Q: What does HSE06+D3(BJ) give for C₇H₅F₂NO (P2₁)?
A: The calculated minimum direct band gap is 5.073 eV.

Q: What does PBEsol+DMFT give for ZrNi₆Ge₆ (P6/mmm)?
A: The calculated electronic band gap is 0.00 eV.

Q: What does HSE give for CsRbNa2Cd2O4 (C2) (+2.4% biaxial strain in the (001) plane)?
A: The calculated electronic band gap is 2.59 eV.

Task: estimate the HSE result for cubic LaMn₇O₁₂ (at 2 GPa).
Answer: calculated electronic band gap 0.00 eV

Task: estimate the HSE result for Sr₂CoZnO₂Se₂ (P3m1).
Answer: magnetization M 0.38 μ_B/atom

Q: What does GGA-PBEsol give for La₂ScTe (R3̄m)?
A: The Debye temperature from elastic constants is 181.8 K.

Q: What does GGA-PBEsol give for NpPd₂Si₂ (I4/mmm) (biaxial ε∥ = +2.4%, (110) plane) (remark: not the ground state)?
A: The mean atomic volume is 16.8 Å³/atom.

Q: What does HSE give for SrLaO₄ (C2/m) (C2/m site ordering, fraction of unlike pairs = 54%)?
A: The calculated electronic band gap is 0.00 eV.

Measurements on unstrained Nb2O5 (phase not stated) find a band gap of 3.4 eV (approximate).
Task: estimate the r²SCAN result for Nb₂O₅ (Pmma) (biaxial ε∥ = +1%, (001) plane).
Answer: calculated electronic band gap 1.71 eV

Q: What does HSE give for Li₂HgSiS₃Se (Cm)?
A: The mean atomic volume is 21.4 Å³/atom.

Q: What does PBEsol+D3(BJ) give for Cs₃Rb₂CuSbP (R3m)?
A: The directionally averaged hole effective mass (harmonic mean) is 1.058 m₀.

Task: estimate the OFR2 result for InGeBi (Cm).
Answer: calculated electronic band gap 0.00 eV

Q: What does GGA-PBEsol give for CdScSbS (R3m) (lattice parameters set to CdInSbS values)?
A: The VRH shear modulus G is 7.99 GPa, the E_Hill is 22.52 GPa, the C11 is 49.42 GPa, the C12 is 30.60 GPa and the C13 is 37.44 GPa.

Q: What does GGA-PBEsol give for RuGe (C2/m) ([001] axis strained by +2%, remaining dimensions unchanged)?
A: The mean nearest-neighbor separation is 2.507 angstrom, the shortest Ru nearest-neighbour distance is 2.468 angstrom and the maximum first-shell bond length around ruthenium is 3.135 angstrom.

Task: estimate the MS-B86bl result for Cr₄CoRh (F4̄3m).
Answer: ΔEf 0.21 eV atom⁻¹

Task: estimate the SOGGA11 result for In₅C₃N (P6₃mc).
Answer: mean atomic volume 17.0 Å³/atom